Simulation summary

* Ru4RhNi (P3m1), (11-20) surface, 4.0 Å film: r²SCAN+rVV10 (remark: doubtful: it includes the strain energy of another functional's geometry) surface energy σ 3.45 J m-2
* VCo<sub>3</sub> (Pm-3m, cubic), Au<sub>V</sub>, sublattice concentration 1/8: DFT-LDA energy of substitution 2.98 eV
* YLiFr2At6 (Fm-3m), substitutional selenium on the astatine site (Se_At), on 1 of 24 sublattice sites: r²SCAN+rVV10 (remark: doubtful: it includes the strain energy of another functional's geometry) energy of substitution 1.68 eV
* Sr2CeO4 (Pbam), (100) surface, 15.2 Å film: HSE06 hybrid DFT surface energy σ 1.13 J m-2
* Rb2TcF6 (P-3m1): N12 (remark: doubtful: the average over energy may be far from the value at the Fermi level itself, and can even change the other way) N(E) within ~0.4 eV of E<sub>F</sub> 0.931 states/eV per atom
* Bi<sub>3</sub>SeS<sub>3</sub>(010) (P2<sub>1</sub>/m, monoclinic), film 5.7 angstroms in thickness: HSE06 hybrid DFT N(E) within ~0.2 eV of E<sub>F</sub> 0.309 states/eV per atom
* Li<sub>2</sub>SnS<sub>3</sub> (C2/c, monoclinic), neutral V<sub>Sn</sub> (site 2 of 2), simulation box of 24 atoms: DFT (PBEsol) (remark: doubtful: the moment doesn't fit the electron count, so bands are partly filled on this k-mesh) calculated maximum gap around the Fermi energy 1.224 eV, calculated energy gap between occupied and unoccupied states 0.000 eV [experiment: undoped Li2SnS3 (monoclinic, C2/c): band gap = 2.38 eV]
* Nb2Cu (I4/mcm), (101) surface, 5.7 Å film: DFT (PBEsol) N(E) within ~0.2 eV of E<sub>F</sub> 1.227 states/eV per atom
* Ba<sub>2</sub>Bi<sub>2</sub>Se<sub>5</sub> (P-3m1, trigonal), As<sub>Se</sub> (next to 3 Bi), sublattice concentration 1/20: DD-RSH-CAM calculated energy gap between occupied and unoccupied states 0.539 eV, total spin magnetic moment of the cell 1 Bohr magnetons, maximum atom-resolved spin moment 0.429 Bohr magnetons
* Ti<sub>5</sub>Co<sub>6</sub>Ni(001) (Immm, orthorhombic), film 5.9 angstroms in thickness: r²SCAN+rVV10 calculated band-gap energy 0.00 eV
* PdAl<sub>5</sub> (I4/mcm, tetragonal), Zn<sub>Pd</sub>, sublattice concentration 1/8: DFT (PBEsol) (remark: doubtful) energy of substitution 2.52 eV
* Ba<sub>5</sub>AuAg<sub>4</sub> (P4/mmm, tetragonal): DFT (PBEsol) bulk modulus K 30 GPa
* Y<sub>2</sub>PdGa(110) (Fm-3m, cubic), film 7.4 angstroms in thickness: DFT-LDA WF 3.77 eV
* LiSnBr<sub>3</sub> (Cmc2<sub>1</sub>, orthorhombic), isolated sheet, 2-layer stack: vdW-DF2 hole effective mass (harmonic mean over directions) 1.423 m_e
* Ga<sub>7</sub>As<sub>5</sub>Sb<sub>2</sub> (Imm2, orthorhombic), neutral V<sub>As</sub> (site 1 of 3), simulation box of 28 atoms: MS1 (remark: doubtful) total spin magnetic moment of the cell 0.120 Bohr magnetons, maximum atom-resolved spin moment 0.017 Bohr magnetons
* Ba<sub>2</sub>GaTe<sub>4</sub> (P2<sub>1</sub>/m, monoclinic), neutral H<sub>i</sub>, simulation box of 28 atoms: r²SCAN+D3(BJ)-ATM (remark: doubtful) N(E) within ~0.4 eV of E<sub>F</sub> 0.107 states/eV per atom
* AgCu8 (I4/mmm), In substituting for Ag, 1 in 5: r²SCAN+SOC N(E) within ~0.4 eV of E<sub>F</sub> 0.285 states/eV per atom
* SrIn<sub>6</sub>Ga<sub>2</sub> (P4/mmm, tetragonal), Tl<sub>Ga</sub>, sublattice concentration 1/8: DFT (PBEsol) N(E) within ~0.4 eV of E<sub>F</sub> 0.426 states/eV per atom
* AlGeO3 (P-31m), (11-20) surface, 7.3 Å film: r2SCAN meta-GGA VBM depth below vacuum 7.54 eV
* FeOBr (P2/c, monoclinic): SOGGA maximum atom-resolved spin moment 3.632 Bohr magnetons
* Ca<sub>2</sub>AsH(100) (P4/nmm, tetragonal), film 8.7 angstroms in thickness: SCAN+rVV10 (remark: doubtful: it includes the strain energy of another functional's geometry) surface energy σ 0.76 J m-2
* Mg<sub>2</sub>Sc<sub>3</sub>Ni<sub>2</sub>(110) (Cmmm, orthorhombic), film 3.6 angstroms in thickness: DFT (PBEsol) WF 3.62 eV
* Ge<sub>6</sub>C (R3m, rhombohedral): DFT (PBEsol) N(E) within ~0.4 eV of E<sub>F</sub> 0.123 states/eV per atom
* Zr<sub>2</sub>PtPdGa<sub>2</sub> (P-6m2, hexagonal), neutral Pt<sub>Zr</sub>, simulation box of 36 atoms: HSE06 hybrid DFT N(E) within ~0.4 eV of E<sub>F</sub> 0.458 states/eV per atom